| compound | symmetry | functional | result |
|---|---|---|---|
| Sn2Cd2SeTe3 | No. 139 | PET-OMAD-S (machine-learned potential) | C44 13.88 GPa; polycrystalline Poisson's ratio ν (Hill average) 0.299; vL (polycrystal) 3.339 km/s; speed of sound (shear waves, polycrystal) 1.789 km/s; Debye temperature derived from elastic moduli 196.7 K |
| PdAuSb4 | P4/mmm | PET-OMat-S (machine-learned potential) | C44 5.99 GPa; polycrystalline Poisson's ratio ν (Hill average) 0.429; vL (polycrystal) 3.243 km/s; speed of sound (shear waves, polycrystal) 1.141 km/s; Debye temperature derived from elastic moduli 131.0 K |
| lutetium indium oxide (Lu3InO6) | No. 148 | SevenNet-0 (machine-learned potential) | C44 58.14 GPa; polycrystalline Poisson's ratio ν (Hill average) 0.321; vL (polycrystal) 5.084 km/s; speed of sound (shear waves, polycrystal) 2.613 km/s; Debye temperature derived from elastic moduli 362.4 K |
| Mn3Cr3Ge2 | R32 | MACE-MPA-0 (machine-learned potential) | C44 97.05 GPa; polycrystalline Poisson's ratio ν (Hill average) 0.211; vL (polycrystal) 5.590 km/s; speed of sound (shear waves, polycrystal) 3.385 km/s; Debye temperature derived from elastic moduli 480.8 K |
| Ba-Cu-In compound Ba2Cu6In | No. 164 | PET-OMat-S (machine-learned potential) | C44 27.44 GPa; polycrystalline Poisson's ratio ν (Hill average) 0.398 |
| Sc2AgCu2 | I4/mmm | MACE-MPA-0 (machine-learned potential) | C44 49.82 GPa; polycrystalline Poisson's ratio ν (Hill average) 0.306; vL (polycrystal) 4.561 km/s; speed of sound (shear waves, polycrystal) 2.410 km/s; Debye temperature derived from elastic moduli 309.7 K |
| silver gold aluminum oxide (AgAu3Al4O8) | No. 166 | SevenNet-0 (machine-learned potential) | C44 25.52 GPa; polycrystalline Poisson's ratio ν (Hill average) 0.346; vL (polycrystal) 5.383 km/s; speed of sound (shear waves, polycrystal) 2.612 km/s; Debye temperature derived from elastic moduli 387.1 K |
| copper cobalt chloride (Cu2CoCl4) | No. 121 | MACE-MPA-0 (machine-learned potential) | C44 12.90 GPa; polycrystalline Poisson's ratio ν (Hill average) 0.310; vL (polycrystal) 2.821 km/s; speed of sound (shear waves, polycrystal) 1.480 km/s; Debye temperature derived from elastic moduli 175.0 K |
| Nb-Ru-Mo compound Nb3RuMo4 | No. 123 | MACE-MPA-0 (machine-learned potential) | C44 50.85 GPa; polycrystalline Poisson's ratio ν (Hill average) 0.385; vL (polycrystal) 6.070 km/s; speed of sound (shear waves, polycrystal) 2.628 km/s; Debye temperature derived from elastic moduli 348.4 K |
| Ge8Si7C | No. 160 | PET-OMat-S (machine-learned potential) | C44 47.97 GPa; polycrystalline Poisson's ratio ν (Hill average) 0.218; Vickers hardness (empirical model) 7.860 GPa; vL (polycrystal) 6.051 km/s; speed of sound (shear waves, polycrystal) 3.634 km/s; Debye temperature derived from elastic moduli 435.2 K |
| MgTiN2 | I-42d | MACE-MPA-0 (machine-learned potential) | C44 84.16 GPa; polycrystalline Poisson's ratio ν (Hill average) 0.323; vL (polycrystal) 8.270 km/s; speed of sound (shear waves, polycrystal) 4.225 km/s; Debye temperature derived from elastic moduli 603.0 K |
| SnSi5N8 | F-43m | GFN1-xTB (tight binding) | C44 146.5 GPa; polycrystalline Poisson's ratio ν (Hill average) 0.230; Vickers hardness (empirical model) 19.95 GPa; vL (polycrystal) 8.988 km/s; speed of sound (shear waves, polycrystal) 5.321 km/s; Debye temperature derived from elastic moduli 830.4 K |